Computed values

SrMg3(CO3)4 (space group R32); r²SCAN; stiffness matrix element C11: 212 GPa; stiffness matrix element C12: 101 GPa; stiffness matrix element C13: 61.8 GPa; stiffness matrix element C33: 124 GPa; stiffness matrix element C44: 38.1 GPa; stiffness matrix element C14: 21.4 GPa
Ti4Nb3 (space group I4/mmm); r²SCAN; stiffness matrix element C11: 189 GPa; stiffness matrix element C12: 98.9 GPa; stiffness matrix element C13: 98.0 GPa; stiffness matrix element C33: 169 GPa; stiffness matrix element C44: 18.8 GPa; stiffness matrix element C66: 29.1 GPa
YCrGeO5 (space group Pbam); r2SCAN+U; stiffness matrix element C11: 251 GPa; stiffness matrix element C12: 118 GPa; stiffness matrix element C13: 134 GPa; stiffness matrix element C22: 384 GPa; stiffness matrix element C23: 111 GPa; stiffness matrix element C33: 330 GPa
CuAlSeS (space group I212121); r²SCAN; stiffness matrix element C44: 46.2 GPa; stiffness matrix element C55: 48.0 GPa; stiffness matrix element C66: 47.6 GPa
SmIrGe2 (space group Immm); r²SCAN; stiffness matrix element C11: 217 GPa; stiffness matrix element C12: 63.4 GPa; stiffness matrix element C13: 103 GPa; stiffness matrix element C22: 263 GPa; stiffness matrix element C23: 78.6 GPa; stiffness matrix element C33: 203 GPa
TiWO4 (space group P2/m); r2SCAN+U; stiffness matrix element C11: 311 GPa; stiffness matrix element C12: 194 GPa; stiffness matrix element C13: 220 GPa; stiffness matrix element C22: 343 GPa; stiffness matrix element C23: 190 GPa; stiffness matrix element C33: 320 GPa
C14H14N2NiO5S2 (space group P-1); r2SCAN+rVV10; stiffness matrix element C11: 23.6 GPa; stiffness matrix element C12: 10.0 GPa; stiffness matrix element C13: 10.8 GPa; stiffness matrix element C22: 27.4 GPa; stiffness matrix element C23: 16.2 GPa; stiffness matrix element C33: 21.2 GPa
Y5Te3 (space group P63/mcm); r2SCAN+rVV10; stiffness matrix element C11: 122 GPa; stiffness matrix element C12: 57.3 GPa; stiffness matrix element C13: 32.0 GPa; stiffness matrix element C33: 138 GPa; stiffness matrix element C44: 22.4 GPa
NiFe2Se4 (space group C2/m); r²SCAN; stiffness matrix element C44: 30.4 GPa; stiffness matrix element C55: 25.6 GPa; stiffness matrix element C66: 28.8 GPa; stiffness matrix element C15: 10.1 GPa; stiffness matrix element C25: 1.7 GPa; stiffness matrix element C35: 7.3 GPa
CaP5 (space group P21/m); r²SCAN; stiffness matrix element C44: 28.9 GPa; stiffness matrix element C55: 27.1 GPa; stiffness matrix element C66: 28.4 GPa; stiffness matrix element C15: -11.0 GPa; stiffness matrix element C25: -5.5 GPa; stiffness matrix element C35: -16.3 GPa
Au3ScO6 (space group P-1); r²SCAN; stiffness matrix element C44: 55.7 GPa; stiffness matrix element C55: 40.6 GPa; stiffness matrix element C66: 108 GPa; stiffness matrix element C14: 13.6 GPa; stiffness matrix element C15: -4.1 GPa; stiffness matrix element C16: -52.1 GPa
CdBiSb (space group P1); r2SCAN+rVV10; stiffness matrix element C11: 74.9 GPa; stiffness matrix element C12: 22.1 GPa; stiffness matrix element C13: 42.4 GPa; stiffness matrix element C22: 72.7 GPa; stiffness matrix element C23: 23.0 GPa; stiffness matrix element C33: 76.5 GPa